First-principles data

| Crystal | Space group | System | Theory | Remark | Result |
|---|---|---|---|---|---|
| AsTa | No. 109 | free-standing (112) nanofilm (thickness 0.45 nm), 4-atomic-layer slab, asymmetrically terminated, topmost layer Ta | r2SCAN | - | density of states at the Fermi level (broadened, with the Fermi level inside its gap) 0.0166 states/(eV atom) |
| MoSi2 | No. 139 | free-standing (001) nanofilm (thickness 0.39 nm), 3-atomic-layer slab, Si-terminated on both sides, unrelaxed spacing of 1.29 Å to the subsurface Mo layer | PBEsol + non-self-consistent spin-orbit coupling on rescaled r2SCAN geometries | the relaxation wasn't fully converged; functionals differ widely on its moments; run without spin, though it may be magnetic | density of states at the Fermi level 1.42 states/(eV atom) |
| MoP | No. 187 | unsupported Ø 0.63 nm nanowire with [10-10] axial orientation, made, Mo6P6 per period, 12 atoms in total | PBEsol on rescaled r2SCAN geometries | partly reconstructed from the ideal cut | density of states at the Fermi level 0.406 states/(eV atom) |
| NiSi2 | No. 225 | randomly distributed H interstitials, concentration of 5.8 per 100 host sites | LDA on PBEsol geometries | - | density of states at the Fermi level 0.26 states/(eV atom) |
| Al | No. 225 | free-standing (100) nanofilm (thickness 2.99 nm), 15-atomic-layer-thick film | PBEsol on rescaled r2SCAN geometries | - | density of states at the Fermi level 0.392 states/(eV atom) |
| W60N15O25 as a non-crystalline solid | - | melt-quench model | LDA on PBEsol geometries | its elements have begun to separate, so it may depend on the cell's size; a learned potential made the glass | density of states at the Fermi level 0.44 states/(eV atom) |
| Au | No. 225 | free-standing (111) nanofilm (thickness 1.91 nm), 8-atomic-layer-thick film | PBEsol + non-self-consistent spin-orbit coupling on rescaled r2SCAN geometries | - | density of states at the Fermi level 0.319 states/(eV atom) |
| RhSi | No. 62 | unsupported Ø 0.62 nm nanowire with [001] axial orientation, made, Rh7Si7 per period, 14 atoms in total | RPBE on rescaled r2SCAN geometries | - | density of states at the Fermi level 0.217 states/(eV atom) |
| Mo65C35 as a non-crystalline solid | - | melt-quench model | PBEsol | some light atoms bonded to each other; a learned potential made the glass | density of states at the Fermi level 0.56 states/(eV atom) |
| NiSi | No. 62 | atomic site-swapping disorder, degree of long-range order η = 0.90, 1 for perfect order, 0 for a random alloy | r2SCAN on PBEsol geometries | - | density of states at the Fermi level 0.29 states/(eV atom); energy above the perfect crystal 0.095 eV/atom |
| Al2Ca | Fd-3m | randomly placed Ca vacancies, 5.9 per 100 lattice sites, or 18% of the Ca sites | PBEsol | - | density of states at the Fermi level 0.59 states/(eV atom) |
| FeSi2 | No. 123 | iron atoms randomly occupying silicon lattice sites, 9% of Si sites or 6.2 defects per 100 total sites, initial magnetic moments parallel | PBEsol | - | density of states at the Fermi level 0.43 states/(eV atom) |